First-principles data

crystal	symmetry	method	remark	result
K2BaS2	I4/mmm, No. 139	DFT (PBEsol)	without LO-TO splitting	highest zone-center phonon frequency 242 cm⁻¹
Re3SnGe2	P6/mmm, No. 191	optB86b-vdW	-	formation energy 0.40 eV per atom